DFT results

crystal, space group, system, functional, remark, result, experiment
B₅N₃P₂, "Imm2, #44", -, PBEsol, -, optical reflectance for 589 nm light 23.86 %; index of refraction at 589 nm 2.909; extinction coefficient at 589 nm 0.047; index of refraction at 193 nm 3.442; extinction coefficient at 193 nm 1.630, -
CaMg2NBi, P4/mmm, -, r²SCAN, -, optical reflectance for 589 nm light 35.53 %; index of refraction at 589 nm 3.725; extinction coefficient at 589 nm 0.886; index of refraction at 193 nm 1.324; extinction coefficient at 193 nm 1.896, -
NaCO₃, "R3̄c, #167", -, r²SCAN, -, optical reflectance for 589 nm light 24.32 %; index of refraction at 589 nm 1.714; extinction coefficient at 589 nm 1.301; index of refraction at 193 nm 1.399; extinction coefficient at 193 nm 0.000, "NaCO3 (phase not stated): refractive index = 1.516 (single crystal, greatest principal value, immersion)"
Be4TeO3, Amm2, -, HSE06, -, optical reflectance for 589 nm light 16.44 %; index of refraction at 589 nm 2.341; extinction coefficient at 589 nm 0.209; index of refraction at 193 nm 2.562; extinction coefficient at 193 nm 1.190, -
AlPt, "P4/nmm, #129", -, OFR2, -, optical reflectance for 589 nm light 55.92 %; index of refraction at 589 nm 1.808; extinction coefficient at 589 nm 2.919; index of refraction at 193 nm 1.924; extinction coefficient at 193 nm 1.852, -
BeTe, P42/mnm, -, G0W0+BSE, -, optical reflectance for 589 nm light 22.34 %; index of refraction at 589 nm 2.792, BeTe (F-43m): refractive index = 2.65 (at 589 nm)
Cd₃MgO₄, "I4/mmm, #139", -, PBEsol, -, optical reflectance for 589 nm light 20.82 %; index of refraction at 589 nm 2.600; extinction coefficient at 589 nm 0.419; index of refraction at 193 nm 2.025; extinction coefficient at 193 nm 0.847, -
Sn₂CaS₃, "I4/mmm, #139", -, mTASK, -, optical reflectance for 589 nm light 38.89 %; index of refraction at 589 nm 3.979; extinction coefficient at 589 nm 1.119; index of refraction at 193 nm 1.314; extinction coefficient at 193 nm 1.599, -
YPO₂F₂, "P4̄m2, #115", -, r²SCAN, -, optical reflectance for 589 nm light 33.71 %; index of refraction at 589 nm 3.550; extinction coefficient at 589 nm 0.848; index of refraction at 193 nm 2.069; extinction coefficient at 193 nm 0.504, -
AlPt₂V, "Fm3̄m, #225", -, PBEsol, doubtful: two programs disagree under PBEsol, optical reflectance for 589 nm light 43.74 %; extinction coefficient at 589 nm 2.321; index of refraction at 193 nm 1.571, -
YSbO₂F₂, "P4̄m2, #115", -, HSE06+BSE, -, optical reflectance for 589 nm light 17.42 %; index of refraction at 589 nm 2.432, -
NaRb₂AsCl₆, "Fm3̄m, #225", -, G0W0+BSE, -, optical reflectance for 589 nm light 9.670 %; index of refraction at 589 nm 1.903, -
KSr2NSe, P4/mmm, -, r²SCAN, -, optical reflectance for 589 nm light 18.39 %; index of refraction at 589 nm 2.428; extinction coefficient at 589 nm 0.386; index of refraction at 193 nm 1.499; extinction coefficient at 193 nm 1.239, -
Sr₂LiNS, "P4/mmm, #123", keeping the LiCa₂NS lattice, PBEsol, -, optical reflectance for 589 nm light 20.43 %; index of refraction at 589 nm 2.525; extinction coefficient at 589 nm 0.518; index of refraction at 193 nm 2.153; extinction coefficient at 193 nm 1.424, -